Computed values

## (100) orthorhombic O4 Si1 Ti1 surface (Cmmm, orthorhombic), 12.6 Å slab
r²SCAN results
γ_surf: 0.83 J m-2

## (11-20) rhombohedral Cd2 F1 N1 surface (R-3m, rhombohedral), 3.5 Å slab
PET-MAD-S 1.6 (machine-learned potential) results
γ_surf: 0.94 J m-2